DFT results

compound & symmetry & method & result & lab value \\
\hline
tavorite lithium iron phosphate hydroxide & - & r²SCAN+U & density 3.31 g cm⁻³; ΔE vs. competing phases -22 meV per atom & density = 3.29 g/cm³ (tavorite, measured specific gravity) \\
K$_7$Rb$_3$S$_5$ & C2 & r2SCAN meta-GGA & density 2.16 g cm⁻³; ΔE vs. competing phases 10 meV per atom; atomisation energy per atom 2.77 eV/atom & - \\
CuLa$_2$RbS$_6$ & C2/m & r²SCAN+rVV10 & density 4.11 g cm⁻³; ΔE vs. competing phases 24 meV per atom; atomisation energy per atom 4.78 eV/atom & - \\
Ir$_7$Sc$_4$Ge$_6$ & Im-3m & DFT (PBE) & density 11.82 g cm⁻³; ΔE vs. competing phases -106 meV per atom; atomisation energy per atom 6.15 eV/atom; DOS(E$_F$) 0.42 per eV per atom & - \\
inverse Heusler SnRuMn$_2$ & F-43m & r2SCAN meta-GGA & density 8.86 g cm⁻³; atomisation energy per atom 4.13 eV/atom; DOS(E$_F$) 0.73 per eV per atom & - \\
AgCd2GaTe4 & I-42m & r2SCAN meta-GGA & density 5.76 g cm⁻³; ΔE vs. competing phases 5 meV per atom; atomisation energy per atom 2.56 eV/atom & - \\
BiBa$_2$SbO$_6$ & R-3 & r2SCAN meta-GGA & density 7.41 g cm⁻³; ΔE vs. competing phases -42 meV per atom; atomisation energy per atom 4.83 eV/atom & - \\
HgIr$_2$Ca$_2$ & Immm & r2SCAN meta-GGA & density 10.16 g cm⁻³; ΔE vs. competing phases 152 meV per atom; atomisation energy per atom 4.19 eV/atom; DOS(E$_F$) 0.51 per eV per atom & - \\
AlGa$_4$N$_5$ & P6$_3$mc & r2SCAN meta-GGA & density 5.58 g cm⁻³; ΔE vs. competing phases 5 meV per atom; atomisation energy per atom 4.73 eV/atom & - \\
RuBiK$_2$O$_6$ & R-3 & r2SCAN meta-GGA & density 5.11 g cm⁻³; atomisation energy per atom 4.05 eV/atom & - \\
RbEuC$_2$O$_6$ & R-3 & r2SCAN meta-GGA & density 3.86 g cm⁻³; ΔE vs. competing phases 31 meV per atom; atomisation energy per atom 5.63 eV/atom & - \\
Co2PtBe2 & I4/mmm & r2SCAN meta-GGA & density 10.65 g cm⁻³; atomisation energy per atom 4.92 eV/atom; DOS(E$_F$) 0.582 per eV per atom & - \\